DFT results

compound & space group & system & method & result & experimental value \\
\hline
fluorite calcium fluoride & - & (001)-plane biaxial strain: +2% & PBE & minimum optical phonon frequency ω_min at the Γ point (imaginary modes negative) 209.2 cm-1 & - \\
rhombohedral silver nitrate & R-3c, rhombohedral & constrained to the NaNO3 lattice & PBE & minimum optical phonon frequency ω_min at the Γ point (imaginary modes negative) -67.95 cm-1 & - \\
tetragonal Nb2ZrCN2 & I4/mmm, tetragonal & - & PET-OMat-S (machine-learned potential) & minimum optical phonon frequency ω_min at the Γ point (imaginary modes negative) 139.4 cm-1 & - \\
rutile-type zirconia & - & ε_biax = +1% in the (001) plane, all other strains zero & PBEsol & minimum optical phonon frequency ω_min at the Γ point (imaginary modes negative) 119.5 cm-1; mean high-frequency relative permittivity 5.144; directionally averaged long-wavelength refractive index 2.268; extraordinary minus ordinary refractive index 0.146 & unstrained ZrO2 (baddeleyite, P21/c): size of the birefringence = 0.07 (greatest minus least index); unstrained ZrO2 (phase not stated): electronic permittivity = 4.8 (from refractive index squared), refractive index = 2.13 \\
GaAlAsSb & Pmm2 & -2% biaxial strain in the (001) plane & PBE & minimum optical phonon frequency ω_min at the Γ point (imaginary modes negative) 63.76 cm-1 & - \\
orthorhombic ordered AlSe0.5S0.5 & Pmn21, orthorhombic & +1% strain along [001], no Poisson relaxation & PBE & minimum optical phonon frequency ω_min at the Γ point (imaginary modes negative) 63.30 cm-1; mean high-frequency relative permittivity 6.206 & - \\
tetragonal yttrium oxychloride & P4/nmm, tetragonal & (001)-plane biaxial strain: -1.5% & PBEsol & minimum optical phonon frequency ω_min at the Γ point (imaginary modes negative) 110.4 cm-1; mean high-frequency relative permittivity 4.420; directionally averaged long-wavelength refractive index 2.102; extraordinary minus ordinary refractive index -0.062 & - \\
cubic PtZnAl & F-43m, cubic & - & PBE & minimum optical phonon frequency ω_min at the Γ point (imaginary modes negative) 167.8 cm-1 & - \\
orthorhombic Al3SbAs2 & Imm2, orthorhombic & - & PBEsol & minimum optical phonon frequency ω_min at the Γ point (imaginary modes negative) 71.63 cm-1 & - \\
trigonal ordered GaP0.5As0.5 & P3m1, trigonal & - & PBEsol & minimum optical phonon frequency ω_min at the Γ point (imaginary modes negative) 65.05 cm-1 & - \\
FePd & R-3m & - & MACE-MPA-0 (machine-learned potential) & minimum optical phonon frequency ω_min at the Γ point (imaginary modes negative) 102.0 cm-1 & - \\
cubic Na3CaLaSe4 & P-43m, cubic & - & SevenNet-l3i5 (machine-learned potential) & minimum optical phonon frequency ω_min at the Γ point (imaginary modes negative) 52.41 cm-1 & - \\
YBiSbO4Br & I4/mmm & -0.75% biaxial strain in the (001) plane & PET-OMat-S (machine-learned potential) & minimum optical phonon frequency ω_min at the Γ point (imaginary modes negative) 60.02 cm-1 & - \\
tetragonal SrCaPb2O6 & P4/mmm, tetragonal & - & SevenNet-l3i5+D3(BJ) (machine-learned potential) & minimum optical phonon frequency ω_min at the Γ point (imaginary modes negative) -228.0 cm-1 & - \\
rhombohedral ScGaO3 & R32, rhombohedral & (0001)-plane biaxial strain: +1.2% & SevenNet-l3i5 (machine-learned potential) & minimum optical phonon frequency ω_min at the Γ point (imaginary modes negative) 151.4 cm-1 & - \\
1T-SnSe2 & P-3m1 & +3.6% shear strain between [1-100] and [0001] & LDA & minimum optical phonon frequency ω_min at the Γ point (imaginary modes negative) 128.2 cm-1 & - \\